α-Al2O3 (R-3c), Mg on Al's site next to interstitial Cu, charge +1, spin 1/2, about C1 symmetry, nucleus: O with 3 Al at 1.87 to 2.08 Å, 1 Cu at 1.94 Å and 1 Mg at 2.08 Å, 1.94 Å from the atom with the most spin
functional: DFT-HSE06
remark: the sign means little, as η is near 1
¹⁷O quadrupolar coupling constant C<sub>Q</sub>: -2.09 MHz
quadrupolar asymmetry parameter η<sub>Q</sub>: 0.91

polar orthorhombic HfO<sub>2</sub> (Pca2<sub>1</sub>), complex formed by a F-for-O substitution and a Sr-for-Hf substitution, charge 0, spin 1/2, on the O site with 3 Hf at a mean 2.10 Å, about C1 symmetry, nucleus: O with 1 O at 2.07 Å, 2 Hf at 2.08 Å and 1 Sr at 2.33 Å, with the most spin
functional: r2SCAN on HSE06 geometries
remark: this charge is never the stable one; the electron may be partly the host's own
¹⁷O quadrupolar coupling constant C<sub>Q</sub>: -8.97 MHz
spin density integrated over the atom's Voronoi cell: 0.557 electrons

MgO, S-for-O substitution, charge +3, spin 1/2, about C1 symmetry, nucleus: O with 6 Mg at 2.12 to 2.28 Å, 2.51 Å from the atom with the most spin
functional: r2SCAN on HSE06 geometries
remark: this charge is never the stable one
¹⁷O quadrupolar coupling constant C<sub>Q</sub>: -5.63 MHz
spin density integrated over the atom's Voronoi cell: 0.305 electrons

monoclinic ZrO<sub>2</sub> (P2<sub>1</sub>/c), Os-for-Zr substitution, charge +2, spin 1, about C1 symmetry, nucleus: O with 1 Os at 1.93 Å and 2 Zr at 2.19 to 2.21 Å, 1.93 Å from the atom with the most spin
functional: r2SCAN on HSE06 geometries
¹⁷O quadrupolar coupling constant C<sub>Q</sub>: -5.88 MHz
spin density integrated over the atom's Voronoi cell: 0.188 electrons

ordered Hf<sub>0.5</sub>Zr<sub>0.5</sub>O<sub>2</sub> (Pc), complex formed by a Ga-for-Hf substitution and the H interstitial, polar orthorhombic phase, Hf and Zr in alternate (001) planes, charge -1, spin 1/2, about C1 symmetry, nucleus: O with 1 H at 1.02 Å, 2 Zr at 2.17 to 2.29 Å and 1 Hf at 2.19 Å, 2.91 Å from the atom with the most spin
functional: r2SCAN on HSE06 geometries
remark: this charge is never the stable one
¹⁷O quadrupolar coupling constant C<sub>Q</sub>: -5.33 MHz
spin density integrated over the atom's Voronoi cell: 0.087 electrons

low quartz (SiO<sub>2</sub>), K interstitial, charge 0, spin 1/2, about C1 symmetry, nucleus: O with 2 Si at 1.60 to 1.75 Å and 1 K at 2.76 Å, 1.75 Å from the atom with the most spin
functional: r2SCAN on HSE06 geometries
remark: this charge is never the stable one
¹⁷O quadrupolar coupling constant C<sub>Q</sub>: -3.75 MHz
spin density integrated over the atom's Voronoi cell: 0.131 electrons

anatase (TiO<sub>2</sub>), Co-for-Ti substitution, charge -2, spin 3/2, about C2 symmetry, nucleus: O with 2 Ti at 1.86 to 1.87 Å and 1 Co at 2.13 Å, 2.13 Å from the atom with the most spin, mean of 2 alike
functional: r2SCAN on HSE06 geometries
¹⁷O quadrupolar coupling constant C<sub>Q</sub>: 1.20 MHz
spin density integrated over the atom's Voronoi cell: 0.053 electrons